Formula, Symmetry, Case, Method, Remark, Result
monoclinic AgCl4In, "C2/m, No. 12", -0.75% isotropic strain within the (100) plane, DFT (LDA), -, volume 23.0 Å³ per atom
monoclinic Fe4LuO8Sc, "C2/m, No. 12", -, DFT-PBE, not the ground state, density of states within about 0.4 eV of the Fermi level 0.496 states/eV per atom; spin polarisation near the Fermi level -58.90 %; largest spin moment on one atom 3.835 μB
cubic Cl3PSr3, "Pm-3m, No. 221", -, HSE03, -, theoretical smallest direct gap 2.134 eV
monoclinic HfMoS4, "Cm, No. 8", -, optB88-vdW, -, formation energy -1.26 eV per atom